First-principles data

diffusion of the pair of substitutional Ti and a vacancy on Si sites in bulk MnP-type NiSi | RPBE (remark: not checked against measurements) | migration barrier 1.06 eV